Computed values

## Rb2NaNbOF5 [I4mm, tetragonal]
r2SCAN results
V/N: 16.1 Å^3/atom